1. RaSn2 (P-3m1, trigonal): r2SCAN formation energy per atom -0.6 eV per atom
2. CuMg2AlS4 (Pmn21): an optimally tuned hybrid (PBE-based) optimally tuned short-range exact-exchange fraction 27.1 %, spread Ω of the Wannier function used in the optimal tuning 4.47 Å²